First-principles data

Crystal, Functional, Remark, Reaction energy (each species adsorbed separately) [eV]
reaction MoCp2Cl2* + Zn* → MoCp2Cl* + ZnCl* on Mo(110), r²SCAN+rVV10//rev-vdW-DF2, this method puts whole depositions too far uphill, -2.82
CH₂CCHC* dissociation to CHCCHC* + H* at the (101̄1) surface of ruthenium, r²SCAN+rVV10//rev-vdW-DF2, not checked against measurements, -0.47